{"compound": "InGa3Al4As8", "space_group": "Pm", "system": "neutral In vacancy, 64-atom cell, from the pure elements", "method": "DFT-HSE06", "remark": "doubtful: it includes the strain energy of another functional's geometry", "formation energy [eV]": 3.88}
{"compound": "cubic PdSnS", "space_group": "No. 198", "system": "neutral S-site vacancy, 24-atom supercell, elemental reference states", "method": "DFT-r2SCAN", "formation energy [eV]": 2.16}